r²SCAN+rVV10 predicts that amorphous As37Ga23S40 (remark: a learned potential made the glass; this method failed its lab check; its conductivities tend to be low) has a vibrational thermal conductivity at 100 K in the Allen–Feldman model of 0.179 W m⁻¹ K⁻¹, a vibrational thermal conductivity at 150 K in the Allen–Feldman model of 0.199 W m⁻¹ K⁻¹, a vibrational thermal conductivity at 200 K in the Allen–Feldman model of 0.209 W m⁻¹ K⁻¹, a vibrational thermal conductivity at 250 K in the Allen–Feldman model of 0.214 W m⁻¹ K⁻¹, a vibrational thermal conductivity at 400 K in the Allen–Feldman model of 0.220 W m⁻¹ K⁻¹ and a vibrational thermal conductivity at 500 K in the Allen–Feldman model of 0.222 W m⁻¹ K⁻¹.